Computed values

1. gas-phase reaction SiPh(OMe)3 + H2O → Si(OH)(OMe)3 + C6H6: r²SCAN-D4//PBE0-D3(BJ) (remark: not checked against measurements; the barrier from the reactants' complex may be much higher) one-step barrier height in enthalpy at 298 K with respect to the free reactants 124.6 kJ mol⁻¹
2. the gas-phase reaction AlF3 + H2S → AlF2(SH) + HF: ωB97M(2)//PBE0-D3(BJ) (remark: not checked against measurements; the saddle lies below the separated products; the barrier from the reactants' complex may be much higher) one-step barrier height in enthalpy at 298 K with respect to the free reactants 5.1 kJ mol⁻¹
3. gas-phase reaction Ta(NEt2)5 → Ta(NHEt)(NEt2)4 + C2H4: PBE0-D3(BJ) (remark: not checked against measurements) one-step enthalpic barrier at 298 K 281.8 kJ mol⁻¹, one-step activation entropy at 298 K and 1 bar -7 J/(mol K)
4. gas-phase reaction TiI4 + NH3 → TiI3(NH2) + HI: ωB97M-V//PBE0-D3(BJ) (remark: not checked against measurements; the barrier from the reactants' complex may be much higher) one-step barrier height in enthalpy at 298 K with respect to the free reactants 65.1 kJ mol⁻¹, Gibbs free energy of activation at 298 K and 1 bar (one step, relative to separated reactants) 102 kJ mol⁻¹, Gibbs free energy of activation at 500 K and 1 bar (one step, relative to separated reactants) 128 kJ mol⁻¹, Gibbs free energy of activation at 700 K and 1 bar (one step, relative to separated reactants) 153 kJ mol⁻¹
5. gas-phase reaction Sn(nBu)Cl3 → SnHCl3 + C4H8, C4H8: 1-butene: ωB97M(2)//PBE0-D3(BJ) (remark: not checked against measurements) one-step enthalpic barrier at 298 K 287.7 kJ mol⁻¹
6. gas-phase reaction MoH(NMe2)3 → Mo(NMe2)2 + HNMe2: ωB97M-V//PBE0-D3(BJ) (remark: not checked against measurements; the saddle lies below the separated products; a ground state's spin is unsure; the products need a change of spin) one-step enthalpic barrier at 298 K 170.7 kJ mol⁻¹, single-step barrier height in Gibbs free energy at 298 K and 1 bar 172 kJ mol⁻¹, single-step barrier height in Gibbs free energy at 500 K and 1 bar 174 kJ mol⁻¹, single-step barrier height in Gibbs free energy at 700 K and 1 bar 176 kJ mol⁻¹
7. the gas-phase reaction ZnMe(NHiPr) → ZnMe(NH2) + propene: r²SCAN-D4//PBE0-D3(BJ) (remark: not checked against measurements) one-step enthalpic barrier at 298 K 249.8 kJ mol⁻¹
8. the gas-phase reaction Sn(NEt2)4 → SnH(NEt2)3 + EtN=CHMe: ωB97M(2)//PBE0-D3(BJ) (remark: not checked against measurements) one-step enthalpic barrier at 298 K 212.2 kJ mol⁻¹
9. the gas-phase abstraction Ru(CH2CHCHCH2)(PhEt) + OH → Ru(cyclo[C(CH2CH2)CHCHCHCHCH])(CH2CHCHCH2) + H2O, PhEt: ethylbenzene: ωB97M-V//ωB97X-D3(BJ) (remark: this method missed its lab check on activation energies) activation enthalpy at 298 K relative to the separated reactants on the doublet surface -16.3 kJ mol⁻¹
10. the gas-phase reaction CH3CH2SH + cyclo[OSiH2OSiH2OSiH2] → CH3CH2SSiH2OSiH2OSiH2OH, second reactant: a molecular model of a siloxane ring of three Si; surface modeled: silica: CCSD(T)//ωB97X-D3(BJ) (remark: not checked against measurements) H(TS) − H(separated reactants) at 298 K on the singlet (S = 0) surface 137.4 kJ mol⁻¹
11. gas-phase reaction BiH2(NiPr2) → BiH + HNiPr2: ωB97M(2)//PBE0-D3(BJ) (remark: not checked against measurements; the products need a change of spin) one-step enthalpic barrier at 298 K 127.6 kJ mol⁻¹
12. the gas-phase reaction SiI3CH2CHCH2 → SiI2CHCHCH2 + HI: CCSD(T)//PBE0-D3(BJ) (remark: the same calculation in ωB97M-V missed its lab check on main-group barriers) enthalpy barrier at 298 K for one step 287.6 kJ mol⁻¹
13. homogeneous gas-phase protolytic reaction between MoF5 and HI producing MoF4I and HF: r²SCAN-D4//ωB97X-D3(BJ) (remark: the same calculation in ωB97M-V missed its lab check on activation energies) activation enthalpy at 298 K relative to the separated reactants on the doublet surface -1.3 kJ mol⁻¹
14. gas-phase reaction Hf(MeCp)2Me(OMe) + H2O → Hf(MeCp)2Me(OH) + MeOH: r²SCAN-D4//PBE0-D3(BJ) (remark: not checked against measurements; the barrier from the reactants' complex may be much higher) one-step barrier height in enthalpy at 298 K with respect to the free reactants 15.4 kJ mol⁻¹
15. gas-phase reaction HN(CH3)2 + Si(NH2)4 → NH3 + Si(NH2)3(N(CH3)2), second reactant: a molecular model of an amino group; surface modeled: silicon nitride: PBE0-D3(BJ)//ωB97X-D3(BJ) (remark: not checked against measurements; part of the path wasn't followed, so the barrier may be higher) H(TS) − H(separated reactants) at 298 K on the singlet (S = 0) surface 90.8 kJ mol⁻¹
16. the gas-phase oxidative addition Rh(acac) + NH3 → RhH(acac)(NH2), acac: acetylacetonate: CCSD(T)//ωB97X-D3(BJ) (remark: the same calculation in ωB97M-V missed its lab check on activation energies; a ground state's spin is unsure; its basis overbinds saddles with such heavy atoms, so the barrier is probably too low) H(TS) − H(separated reactants) at 298 K on the singlet (S = 0) surface -35.0 kJ mol⁻¹
17. gas-phase reaction Sn(NMe2)4 → SnH(NMe2)3 + MeN=CH2: r²SCAN-D4//PBE0-D3(BJ) (remark: not checked against measurements) one-step enthalpic barrier at 298 K 204.6 kJ mol⁻¹
18. gas-phase reaction NH3 + Si(OH)(OSiH3)3 → H2O + Si(NH2)(OSiH3)3, second reactant: a molecular model of a lone silanol; surface modeled: silica: PW6B95-D3(BJ)//ωB97X-D3(BJ) (remark: not checked against measurements) H(TS) − H(separated reactants) at 298 K on the singlet (S = 0) surface 121.9 kJ mol⁻¹
19. gas-phase reaction SiH3(NEt2) + HF → SiH3F + HNEt2: ωB97M-V//PBE0-D3(BJ) (remark: not checked against measurements; the barrier from the reactants' complex may be much higher) one-step barrier height in enthalpy at 298 K with respect to the free reactants 3.6 kJ mol⁻¹, Gibbs free energy of activation at 298 K and 1 bar (one step, relative to separated reactants) 51 kJ mol⁻¹, Gibbs free energy of activation at 500 K and 1 bar (one step, relative to separated reactants) 84 kJ mol⁻¹, Gibbs free energy of activation at 700 K and 1 bar (one step, relative to separated reactants) 116 kJ mol⁻¹
20. gas-phase reaction Ru(tmm)(CO)2 + Si(CH3)(OSiH3)3 → Ru(Si(OSiH3)3)(CH3)(tmm)(CO)2, second reactant: a molecular model of a methyl; surface modeled: a low-k organosilicate; tmm: trimethylenemethane: r²SCAN-D4//ωB97X-D3(BJ) (remark: not checked against measurements) H(TS) − H(separated reactants) at 298 K on the singlet (S = 0) surface 30.3 kJ mol⁻¹
21. gas-phase reaction As(OEt)3 → As(OH)(OEt)2 + C2H4: ωB97M-V//PBE0-D3(BJ) in PySCF (remark: not checked against measurements) one-step enthalpic barrier at 298 K 247.6 kJ mol⁻¹
22. gas-phase reaction Cu(dmap)2 → Cu(CH3N(CH2)CH2CH(CH3)O) + Hdmap, Hdmap: 1-dimethylamino-2-propanol, dmap: 1-dimethylamino-2-propoxide: PBE0-D3(BJ) (remark: the same calculation in ωB97M-V missed its lab check on main-group barriers; the saddle lies below the separated products) enthalpy barrier at 298 K for one step 187.5 kJ mol⁻¹, ΔS‡(298 K, 1 bar), single step -2 J/(mol K)
23. gas-phase reaction AlH(CH3)F → Al(CH3) + HF: rev-vdW-DF2//PBE0-D3(BJ) (remark: the same calculation in ωB97M-V missed its lab check on main-group barriers) enthalpy barrier at 298 K for one step 291.4 kJ mol⁻¹
24. gas-phase ligand exchange Cu(acac)2 + SiH3N(CH3)2 → Cu(N(CH3)2)(acac) + SiH3OC(CH3)(CHC(CH3)(O)), acac: acetylacetonate: ωB97M-V//ωB97X-D3(BJ) (remark: not checked against measurements; the saddle lies below the separated products) activation enthalpy at 298 K relative to the separated reactants on the doublet surface 67.3 kJ mol⁻¹
25. gas-phase oxidative addition MoCp2 + H2O → MoHCp2(OH): PBE0-D3(BJ)//ωB97X-D3(BJ) (remark: the same calculation in ωB97M-V missed its lab check on activation energies) activation enthalpy ΔH‡ at 298 K for the triplet pathway from isolated reactants 142.3 kJ mol⁻¹
26. gas-phase reaction InEt3 → InHEt2 + C2H4: ωB97M(2)//PBE0-D3(BJ) (remark: not checked against measurements) one-step enthalpic barrier at 298 K 142.1 kJ mol⁻¹
27. gas-phase reaction Mg(NMe2)2 → MgH(NMe2) + MeN=CH2: ωB97M-V//PBE0-D3(BJ) (remark: not checked against measurements; the saddle lies below the separated products) one-step enthalpic barrier at 298 K 121.6 kJ mol⁻¹, single-step barrier height in Gibbs free energy at 298 K and 1 bar 120 kJ mol⁻¹, single-step barrier height in Gibbs free energy at 500 K and 1 bar 118 kJ mol⁻¹, single-step barrier height in Gibbs free energy at 700 K and 1 bar 117 kJ mol⁻¹
28. gas-phase reaction HfI4 + SiH(NH2)3 → HfHI3 + SiI(NH2)3, second reactant: a molecular model of a hydride on nitride; surface modeled: silicon nitride: PBE0-D3(BJ)//ωB97X-D3(BJ) (remark: not checked against measurements; the saddle lies below the separated products; another of the model's groups binds in the highest saddle, which may lie too low) H(TS) − H(separated reactants) at 298 K on the singlet (S = 0) surface -5.7 kJ mol⁻¹
29. gas-phase ligand exchange GeCl4 + Al(N(CH3)2)3 → GeCl3N(CH3)2 + Al(N(CH3)2)2Cl: PBE0-D3(BJ)//ωB97X-D3(BJ) (remark: not checked against measurements) H(TS) − H(separated reactants) at 298 K on the singlet (S = 0) surface -5.2 kJ mol⁻¹
30. gas-phase reaction cyclo[C(CH3)(SiH3)CHCHCHCH] → cyclo[CH(CH3)CHCHCHCH] + SiH2: CCSD(T)//ωB97M-V (remark: the same calculation in ωB97M-V missed its lab check on main-group barriers) enthalpy barrier at 298 K for one step 276.6 kJ mol⁻¹
31. the gas-phase reaction SeHBr → Se + HBr: ωB97M-V//PBE0-D3(BJ) (remark: not checked against measurements; spin-contaminated; the products need a change of spin) one-step enthalpic barrier at 298 K 203.6 kJ mol⁻¹, single-step barrier height in Gibbs free energy at 298 K and 1 bar 202 kJ mol⁻¹, single-step barrier height in Gibbs free energy at 500 K and 1 bar 201 kJ mol⁻¹, single-step barrier height in Gibbs free energy at 700 K and 1 bar 201 kJ mol⁻¹
32. the gas-phase protolysis SiH2Cl2 + (CH3)3CNH2 → SiHCl2NHC(CH3)3 + H2: PW6B95-D3(BJ)//ωB97X-D3(BJ) (remark: the same calculation in ωB97M-V missed its lab check on activation energies) H(TS) − H(separated reactants) at 298 K on the singlet (S = 0) surface 126.8 kJ mol⁻¹